| formula | system | theory | remark | C 1s core ionization energy (relative to the vacuum level of the surface with no adsorbate, calibrated using one experimental peak) [eV] |
|---|---|---|---|---|
| dried amorphous SiO2, with strained, exposed Si and 1.4 free OH per nm² | C atom (bonded to H, O and C) of intact adsorbed MeCHO, coverage 0.69 per nm² | PBEsol ΔSCF on r2SCAN+rVV10 geometries | its lab check passed, but had no case like this; one small patch, and a learned potential made the glass; the surface is metastable, as it has a lower form; at best metastable, as a reacted form is lower; less sure, as electrons probably drifted into a level that the hole pulls down | 294.33 |